Calculated properties

Calculations on Co at the Σ9 (114)[1-10] symmetric tilt grain boundary in fcc Rh (substituting for Rh, 3.26 solute atoms per nm²) with r2SCAN + Landauer transport (remark: this method missed its lab check on pure metals' clean boundaries; the functionals differ widely on the added resistance; what a magnetic solute adds depends strongly on the functional; may not be converged) yield a RA_↑ of 0.935 fΩ m² and a RA_↓ of 0.956 fΩ m².
With LDA + Landauer transport, we obtain for Mn substituting for Ni at the (111) twin boundary in MnP-type NiSi (0.88 solute atoms per nm²) (remark: the same calculation in r2SCAN missed its lab check on pure metals' clean boundaries; what a magnetic solute adds depends strongly on the functional; may not be converged) a RA_↑ of 3.02 fΩ m² and a RA_↓ of 3.19 fΩ m².